We ran LDA on orthorhombic La$_{3}$As$_{2}$S (Immm, no. 71) (remark: doubtful: it includes the strain energy of another functional's geometry) and found that its formation energy from the elements is -1.81 eV per atom.
When tetragonal CdRb$_{2}$F$_{2}$Cl$_{2}$ (I4/mmm, no. 139) is calculated with r2SCAN+D4, the formation energy from the elements is -2.40 eV per atom.
We ran PBEsol on tetragonal In$_{4}$GeBi$_{2}$S (I$\bar{4}$2m, no. 121) and found that its formation energy from the elements is -0.03 eV per atom.
We ran PBEsol on cubic barium cadmium hydride (Ba$_{2}$CdH$_{6}$) (Fm$\bar{3}$m, no. 225) and found that its formation energy from the elements is -0.35 eV per atom.
When hexagonal Ti-Cu-Ag compound Ti$_{2}$Cu$_{3}$Ag (P$\bar{6}$m2, no. 187) is calculated with RPA@r2SCAN, the formation energy from the elements is -0.01 eV per atom.
When SrMg2In2 (I4/mmm) is calculated with AM05, the formation energy from the elements is -0.17 eV per atom.
We ran PBEsol on YAgS2 (P212121) and found that its formation energy from the elements is -1.38 eV per atom.
We ran BEEF-vdW on As3PTe6 (Pm) and found that its formation energy from the elements is 0.06 eV per atom.
We ran HSE06 on orthorhombic Zn-Sc-In compound ZnSc$_{2}$In (Pmmm, no. 47) and found that its formation energy from the elements is -0.47 eV per atom.
When orthorhombic cesium gold calcium telluride (CsAuCaTe$_{2}$) (Cmme, no. 67) is calculated with r2SCAN+D3(BJ) (remark: doubtful: it includes the strain energy of another functional's geometry), the formation energy from the elements is -1.15 eV per atom.
We ran r2SCAN on monoclinic strontium hafnium zirconium oxide (Sr$_{2}$Hf$_{2}$ZrO$_{8}$) (C2/m, no. 12) and found that its formation energy from the elements is -3.60 eV per atom.
When tetragonal ZnCuAgSiS$_{4}$ (I$\bar{4}$, no. 82) is calculated with r2SCAN, the formation energy from the elements is -0.63 eV per atom.